Calculated properties

La-Mn-Ni compound LaMnNi2 (space group Cmcm, No. 63); r2SCAN meta-GGA; formation energy -0.17 eV/atom
Pa-Ni-Ag compound PaNiAg4 (space group P4/nmm, No. 129); r2SCAN meta-GGA; density 11.26 g/cm³; energy above competing phases 119 meV/atom; cohesive energy 3.74 eV/atom; states at Fermi level 0.51 per eV per atom
SbC2N2F5(101) (space group Cmcm, No. 63); r2SCAN+rVV10; surface energy 0.12 J/m2
Ba4Mn2TaSbO11F (space group Cm, No. 8); r2SCAN meta-GGA; shear modulus 80 GPa; Young's modulus 201 GPa
yttrium osmium oxide (Y2Os2O7) (space group Fd-3m, No. 227); HSE06 hybrid DFT; volume 11.9 Å³/atom
iron antimonide (Fe3Sb2) (space group C2/m, No. 12); r2SCAN+rVV10 (remark: the magnetic order is undecided); largest atomic moment 2.82 μB; magnetisation 0.00 T; size of the spin polarisation at Fermi level 0.00 %
Th3IrO4H4 (space group P4/mmm, No. 123); r2SCAN+rVV10 (remark: the magnetic order is undecided); net magnetic moment 0.04 μB/atom
barium beryllium silicide (Ba4Be4Si19) (space group R3c, No. 161); r2SCAN meta-GGA; volume 20.0 Å³/atom
RbKZrCl3F3 (space group P-3, No. 147); r2SCAN meta-GGA; density 2.67 g/cm³; energy above competing phases 38 meV/atom; cohesive energy 4.50 eV/atom
copper aluminum oxide (Cu2Al2O5) (space group R-3m, No. 166); r2SCAN meta-GGA (remark: the magnetic order is undecided); largest atomic moment 0.67 μB; magnetisation 0.26 T; size of the spin polarisation at Fermi level 100 %; lead of parallel spins over the best other order -1 meV per magnetic atom
KGa2SbSe2(001) (space group P-4m2, No. 115); r2SCAN+rVV10; ionization energy 2.19 eV
sodium gallium sulfide (Na4Ga2S5) (space group P21/c, No. 14); HSE06 hybrid DFT; formation energy -1.14 eV/atom
copper tungsten fluoride (CuWF8) (space group P-1, No. 2); r2SCAN+rVV10; largest atomic moment 0.73 μB; magnetisation 0.00 T; lead of parallel spins over the best other order -43 meV per magnetic atom
cobalt aluminum oxide (CoAlO3) (space group P63/mmc, No. 194); r2SCAN meta-GGA; net magnetic moment 0.00 μB/atom
KLaTe2 (space group R-3m); SCAN; density 4.61 g/cm³
CuFeGaRhO5 (space group P3m1, No. 156); r2SCAN+U+rVV10; bulk modulus 198 GPa